Task: estimate the vdW-DF3-opt2 result for a P-on-C substitution in MgLa2CoC in P4/mmm (substituted fraction x = 1/6) (remark: doubtful: it includes the strain energy of another functional's geometry).
Answer: substitutional energy -1.44 eV

Task: estimate the HSE06 result for Ni substituting for Cu in Ba2Cu2Cd2S5 in C2/m (1 in 6) (remark: doubtful: it includes the strain energy of another functional's geometry).
Answer: substitutional energy -0.15 eV